Simulation summary

rev-vdW-DF2 predicts that the reaction IrCp(CO)2* + H* → Ir(CO)2* + CpH* on Ir(111) (remark: the saddle is only one stage's, and another may be higher; a lower path, on which other bonds change too, may exist; DFT didn't follow the whole path) has a stretched Ir-C bond length in the TS geometry (bond breaking) of 2.18 Å, a forming C-H bond distance at the TS of 1.62 Å, an imaginary frequency of the transition state (magnitude, rigid slab) of 821 cm^-1, a Bader charge on the adsorbate in the transition state (net) of -0.07 e and a ZPE difference between transition state and initial state of -0.08 eV.